First-principles data

LaPt3Sb (I4mm) | PET-OMat-S (machine-learned potential) | arithmetic mean of the Voigt and Reuss shear moduli: 34.48 GPa | VRH-averaged elastic modulus E: 94.51 GPa | elastic tensor component C11: 157.1 GPa | elastic tensor component C12: 93.68 GPa | elastic tensor component C13: 105.8 GPa | elastic tensor component C33: 176.5 GPa
ScAlGe (I4/mmm) | PET-OMat-S (machine-learned potential) | arithmetic mean of the Voigt and Reuss shear moduli: 46.13 GPa | VRH-averaged elastic modulus E: 117.1 GPa | elastic tensor component C11: 141.8 GPa | elastic tensor component C12: 70.53 GPa | elastic tensor component C13: 36.92 GPa | elastic tensor component C33: 187.2 GPa
In3Te2 (R-3m) | PET-MAD-S 1.6 (machine-learned potential) | arithmetic mean of the Voigt and Reuss shear moduli: 16.53 GPa | VRH-averaged elastic modulus E: 42.09 GPa | elastic tensor component C11: 54.63 GPa | elastic tensor component C12: 18.15 GPa | elastic tensor component C13: 22.29 GPa | elastic tensor component C33: 43.90 GPa
Mg8SiGe3 (Pm-3m) | vdW-DF | arithmetic mean of the Voigt and Reuss shear moduli: 44.29 GPa | VRH-averaged elastic modulus E: 103.2 GPa | highest Γ-point phonon frequency of the simulation cell: 346.8 cm-1 | mixing enthalpy with respect to Fm-3m Mg2Ge and Fm-3m Mg2Si: 0.248 meV/atom | ν_VRH: 0.165 | longitudinal wave speed cL in a polycrystal: 6.412 km s⁻¹
Sc5SiS5 (C2/m) | MACE-MPA-0 (machine-learned potential) | arithmetic mean of the Voigt and Reuss shear moduli: 52.19 GPa | VRH-averaged elastic modulus E: 126.1 GPa | highest Γ-point phonon frequency of the simulation cell: 352.8 cm-1 | ν_VRH: 0.208 | longitudinal wave speed cL in a polycrystal: 6.690 km s⁻¹ | aggregate shear-wave velocity VS: 4.061 km s⁻¹
WMo10 (C2/m) | EAM (force field) | arithmetic mean of the Voigt and Reuss shear moduli: 126.5 GPa | VRH-averaged elastic modulus E: 328.7 GPa | ν_VRH: 0.299 | longitudinal wave speed cL in a polycrystal: 6.331 km s⁻¹ | aggregate shear-wave velocity VS: 3.390 km s⁻¹ | Debye temperature from elastic constants: 450.4 K
RbGeVCl6 (P312) | GGA-PBEsol | arithmetic mean of the Voigt and Reuss shear moduli: 6.95 GPa | VRH-averaged elastic modulus E: 18.42 GPa | elastic tensor component C11: 36.00 GPa | elastic tensor component C12: 20.40 GPa | elastic tensor component C13: 10.87 GPa | elastic tensor component C33: 17.73 GPa
Mg2ZnCdTeSe3 (Cm) | PET-OMat-S (machine-learned potential) | arithmetic mean of the Voigt and Reuss shear moduli: 15.97 GPa | VRH-averaged elastic modulus E: 42.60 GPa | highest Γ-point phonon frequency of the simulation cell: 297.0 cm-1 | ν_VRH: 0.334 | longitudinal wave speed cL in a polycrystal: 3.859 km s⁻¹ | aggregate shear-wave velocity VS: 1.926 km s⁻¹
VIrRhCo (P2/m) | SevenNet-l3i5 (machine-learned potential) | arithmetic mean of the Voigt and Reuss shear moduli: 115.6 GPa | VRH-averaged elastic modulus E: 299.6 GPa | ν_VRH: 0.295 | longitudinal wave speed cL in a polycrystal: 5.570 km s⁻¹ | aggregate shear-wave velocity VS: 3.003 km s⁻¹ | Debye temperature from elastic constants: 423.2 K
HfTa2Co4Ge2Si2 (Immm) | PET-OMat-S (machine-learned potential) | arithmetic mean of the Voigt and Reuss shear moduli: 106.8 GPa | VRH-averaged elastic modulus E: 270.9 GPa | highest Γ-point phonon frequency of the simulation cell: 430.4 cm-1 | mixing enthalpy with respect to Immm Ta3Co4Ge2Si2 and Immm Hf3Co4Ge2Si2: -27.76 meV/atom | ν_VRH: 0.268 | longitudinal wave speed cL in a polycrystal: 5.599 km s⁻¹
Cd2Zn2S3Se (R3m) | Stillinger-Weber (force field) | arithmetic mean of the Voigt and Reuss shear moduli: 39.46 GPa | VRH-averaged elastic modulus E: 99.84 GPa | elastic tensor component C11: 125.1 GPa | elastic tensor component C12: 44.16 GPa | elastic tensor component C13: 41.23 GPa | elastic tensor component C33: 133.9 GPa
V4O2HF7 (P1) | PET-OMat-S (machine-learned potential) | arithmetic mean of the Voigt and Reuss shear moduli: 33.99 GPa | VRH-averaged elastic modulus E: 86.19 GPa | highest Γ-point phonon frequency of the simulation cell: 1443 cm-1 | ν_VRH: 0.268 | longitudinal wave speed cL in a polycrystal: 5.501 km s⁻¹ | aggregate shear-wave velocity VS: 3.097 km s⁻¹
half-Heusler TiPtGe | GGA-PBEsol | arithmetic mean of the Voigt and Reuss shear moduli: 64.36 GPa | VRH-averaged elastic modulus E: 171.2 GPa | elastic tensor component C11: 223.6 GPa | elastic tensor component C12: 139.3 GPa | elastic tensor component C44: 85.49 GPa | ν_VRH: 0.330
Ta2W3 (P4/mmm) | PET-OMAD-S (machine-learned potential) | arithmetic mean of the Voigt and Reuss shear moduli: 75.29 GPa | VRH-averaged elastic modulus E: 204.8 GPa | elastic tensor component C11: 344.9 GPa | elastic tensor component C12: 197.5 GPa | elastic tensor component C13: 193.5 GPa | elastic tensor component C33: 338.8 GPa [observed: Ta0.4W0.6 (alloy, Im-3m): Young's modulus 290 GPa (polycrystal, powder metallurgy, read from smoothed curve)]
Tl2S2Te (Cmc21) | PET-MAD-S 1.6 (machine-learned potential) | arithmetic mean of the Voigt and Reuss shear moduli: 7.24 GPa | VRH-averaged elastic modulus E: 19.69 GPa | ν_VRH: 0.359 | longitudinal wave speed cL in a polycrystal: 2.205 km s⁻¹ | aggregate shear-wave velocity VS: 1.034 km s⁻¹ | Debye temperature from elastic constants: 112.2 K
AgZnGaSe3 (P1) | PET-OMAD-S (machine-learned potential) | arithmetic mean of the Voigt and Reuss shear moduli: 21.42 GPa | VRH-averaged elastic modulus E: 57.27 GPa | ν_VRH: 0.337 | longitudinal wave speed cL in a polycrystal: 3.942 km s⁻¹ | aggregate shear-wave velocity VS: 1.954 km s⁻¹ | Debye temperature from elastic constants: 227.4 K
CsRbK2Pt2Te4 (C2) | PET-OMat-S (machine-learned potential) | arithmetic mean of the Voigt and Reuss shear moduli: 7.80 GPa | VRH-averaged elastic modulus E: 20.82 GPa | highest Γ-point phonon frequency of the simulation cell: 171.6 cm-1 | mixing enthalpy with respect to Imm2 RbKPtTe2 and Imm2 CsKPtTe2: 0.871 meV/atom | ν_VRH: 0.334 | longitudinal wave speed cL in a polycrystal: 2.384 km s⁻¹
Tl5BiTe4 (C2/m) | PET-MAD-S 1.6 (machine-learned potential) | arithmetic mean of the Voigt and Reuss shear moduli: 6.04 GPa | VRH-averaged elastic modulus E: 16.51 GPa | ν_VRH: 0.366 | longitudinal wave speed cL in a polycrystal: 1.914 km s⁻¹ | aggregate shear-wave velocity VS: 0.879 km s⁻¹ | Debye temperature from elastic constants: 88.52 K
Y6Mg3ZnGa2 (Cm) | SevenNet-l3i5 (machine-learned potential) | arithmetic mean of the Voigt and Reuss shear moduli: 18.06 GPa | VRH-averaged elastic modulus E: 48.59 GPa | highest Γ-point phonon frequency of the simulation cell: 209.9 cm-1 | mixing enthalpy with respect to P-3m1 Y3Zn2Ga and P-3m1 Y3Mg2Ga: -3.578 meV/atom | ν_VRH: 0.345 | longitudinal wave speed cL in a polycrystal: 4.107 km s⁻¹
MgNiPd3Ag4 (Imm2) | EAM (force field) | arithmetic mean of the Voigt and Reuss shear moduli: 34.54 GPa | VRH-averaged elastic modulus E: 93.96 GPa | highest Γ-point phonon frequency of the simulation cell: 310.1 cm-1 | mixing enthalpy with respect to I4/mmm MgPd4Ag4 and I4/mmm MgNi4Ag4: 1.340 meV/atom | ν_VRH: 0.360 | longitudinal wave speed cL in a polycrystal: 4.075 km s⁻¹
Co8P8Te5Se3 (P1) | HSE | arithmetic mean of the Voigt and Reuss shear moduli: 106.5 GPa | VRH-averaged elastic modulus E: 248.7 GPa | mixing enthalpy with respect to Pbca CoPSe and Pbca CoPTe: 20.44 meV/atom | ν_VRH: 0.167 | longitudinal wave speed cL in a polycrystal: 6.202 km s⁻¹ | aggregate shear-wave velocity VS: 3.921 km s⁻¹
CsTlZn2Sb2 (P-3m1) | GGA-PBEsol | arithmetic mean of the Voigt and Reuss shear moduli: 17.15 GPa | VRH-averaged elastic modulus E: 43.35 GPa | elastic tensor component C11: 74.66 GPa | elastic tensor component C12: 30.20 GPa | elastic tensor component C13: 16.78 GPa
SrScCuTe3 (Cmcm) | SevenNet-l3i5 (machine-learned potential) | arithmetic mean of the Voigt and Reuss shear moduli: 11.94 GPa | VRH-averaged elastic modulus E: 32.35 GPa | ν_VRH: 0.355 | longitudinal wave speed cL in a polycrystal: 3.062 km s⁻¹ | aggregate shear-wave velocity VS: 1.454 km s⁻¹ | Debye temperature from elastic constants: 159.7 K
CaMgF4 (I41md) | PBE0 | arithmetic mean of the Voigt and Reuss shear moduli: 28.43 GPa | VRH-averaged elastic modulus E: 76.03 GPa | mixing enthalpy with respect to P42/mnm MgF2 and P42/mnm CaF2: 36.38 meV/atom | ν_VRH: 0.337 | longitudinal wave speed cL in a polycrystal: 6.326 km s⁻¹ | aggregate shear-wave velocity VS: 3.135 km s⁻¹